{"compound": "ordered Ta0.25Nb0.75N", "space_group": "Cm", "system": "C atom occupying a N lattice site (next to 6 Nb), on 1 of 12 sublattice sites", "method": "DFT-PBEsol", "ΔE_sub [eV]": 1.98}
{"compound": "Cd3 S2 Se1", "space_group": "P3m1", "system": "As atom occupying a S lattice site (site 2 of 2), on 1 of 8 sublattice sites", "method": "DFT-PBEsol", "ΔE_sub [eV]": 2.21}
{"compound": "Ga2AlN2P", "space_group": "Cm", "system": "Cd substituting for Ga (site 2 of 4), 1 in 8", "method": "DFT (LDA)", "remark": "doubtful: it includes the strain energy of another functional's geometry", "ΔE_sub [eV]": 1.22}
{"compound": "ZrO2", "space_group": "P42/nmc", "system": "P substituting for O, 1 in 16", "method": "DFT (LDA)", "remark": "doubtful: it includes the strain energy of another functional's geometry", "ΔE_sub [eV]": 9.20}
{"compound": "Al1 B1 N2", "space_group": "P3m1", "system": "Zn atom occupying an Al lattice site, on 1 of 9 sublattice sites", "method": "WC", "remark": "doubtful: it includes the strain energy of another functional's geometry", "ΔE_sub [eV]": 4.14}
{"compound": "ordered PbSe0.5Te0.5", "space_group": "P-1", "system": "As atom occupying a Se lattice site, on 1 of 8 sublattice sites", "method": "PET-OMat-S (machine-learned potential)", "ΔE_sub [eV]": 1.33}
{"compound": "Ir1 Sn2", "space_group": "Fm-3m", "system": "Cd atom occupying a Sn lattice site, on 1 of 16 sublattice sites", "method": "MACE-MPA-0 (machine-learned potential)", "ΔE_sub [eV]": 0.57}
{"compound": "ordered Sb2Se0.5Te2.5", "space_group": "P-1", "system": "Bi atom occupying a Sb lattice site (next to 2 Se and 4 Te), on 1 of 12 sublattice sites", "method": "SevenNet-0+D3(BJ) (machine-learned potential)", "ΔE_sub [eV]": -0.27}
{"compound": "Ge1 Mg2 O6 Ti1", "space_group": "R3", "system": "Bi atom occupying a Ti lattice site, on 1 of 4 sublattice sites", "method": "DFT-r2SCAN", "remark": "doubtful: it includes the strain energy of another functional's geometry", "ΔE_sub [eV]": 7.99}
{"compound": "Hf2 N3 Nb1", "space_group": "P-3m1", "system": "Ta atom occupying a Nb lattice site, on 1 of 4 sublattice sites", "method": "PET-OMAD-S (machine-learned potential)", "ΔE_sub [eV]": 0.14}
{"compound": "Mg1 S3 Te1 Zn3", "space_group": "P3m1", "system": "Sb atom occupying a Te lattice site, on 1 of 4 sublattice sites", "method": "DFT-PBEsol", "ΔE_sub [eV]": 1.10}
{"compound": "C1 Hf1 N2 Ti2", "space_group": "P3m1", "system": "W atom occupying a Hf lattice site, on 1 of 4 sublattice sites", "method": "DFT-PBE", "ΔE_sub [eV]": 2.47}
{"compound": "Nb1 S2 Se2 W1", "space_group": "P-6m2", "system": "Sb atom occupying a Nb lattice site, on 1 of 4 sublattice sites", "method": "MACE-MPA-0 (machine-learned potential)", "remark": "doubtful: it includes the strain energy of another functional's geometry", "ΔE_sub [eV]": 3.65}
{"compound": "TiAl (titanium monoaluminide)", "space_group": "C2/m", "system": "Mg atom occupying a Ti lattice site, on 1 of 18 sublattice sites", "method": "SevenNet-l3i5 (machine-learned potential)", "ΔE_sub [eV]": 0.73}
{"compound": "Cu2 In1 O4 Sc1", "space_group": "P-3m1", "system": "Zn atom occupying an In lattice site, doped at 1 in 4, biaxially strained by -1% in the (0001) plane", "method": "DFT-r2SCAN", "ΔE_sub [eV]": 1.10}
{"compound": "gamma-nickel(II) orthosilicate", "system": "Sb atom occupying a Si lattice site, on 1 of 4 sublattice sites", "method": "DFT-PBEsol", "ΔE_sub [eV]": 4.94}